Calculated properties

| formula | space group | case | functional | work function [eV] |
|---|---|---|---|---|
| HfZrSe4 | R-3m | (11-20) surface, 7.4 Å film | PBEsol | 4.85 |